DFT results

With PBEsol+U, we obtain for Zr$_2$SnHfO$_8$ [I$\bar{4}$2m, no. 121] (constrained to the Zr$_2$SnGeO$_8$ lattice) a theoretical VBM–CBM gap of 3.66 eV.
With DFT-PBEsol, we obtain for La$_2$PbSnO$_6$ [R$\bar{3}$, no. 148] a theoretical VBM–CBM gap of 2.35 eV.